| Compound | Symmetry | Case | Theory | Heat of formation [eV/atom] |
|---|---|---|---|---|
| monoclinic ZnAu₃GaSe₄ | P2/m | - | r2SCAN+rVV10 | -0.2 |
| monoclinic AgSbSe | P2₁/c | - | r2SCAN+rVV10 | -0.1 |
| In2TaO5 | P1 | - | r2SCAN meta-GGA | -2.3 |
| Mn2F5 | Cmmm | - | r2SCAN+U | -2.8 |
| rhombohedral Zr₂CO₂ | R3̄m | - | r2SCAN+rVV10 | -2.4 |
| monoclinic ThZr₂Se₃S₃ | C2/m | - | r2SCAN+rVV10 | -1.8 |
| YMn3Cu2 | P6/mmm | - | r2SCAN meta-GGA | -0.1 |
| Sc2N | R-3m | - | r2SCAN meta-GGA | -1.4 |
| triclinic V₄WO₉ | P1̄ | - | r2SCAN+U | -2.4 |
| rhombohedral Th₂V₃Tc | R3̄m | - | r2SCAN meta-GGA | 0.0 |
| triclinic Ag₂RuSiSe₅ | P1̄ | spin-restricted | r2SCAN+rVV10 | -0.2 |
| Nb8C | Pmn21 | - | r2SCAN meta-GGA | -0.2 |